Simulation summary

Formula  Symmetry  Method  Atomic volume [A^3/atom]
rhombohedral manganese iron germanide Mn3FeGe4  R3  PBE  13.3
rhombohedral Cs4ZnPAs  R3m  revPBE+D3(BJ)  45.6
tetragonal Cd5S3Se2  I-4m2  PBEsol  26.1
trigonal ruthenium molybdenum silicide RuMo2Si6  P-3m1  PBEsol  15.2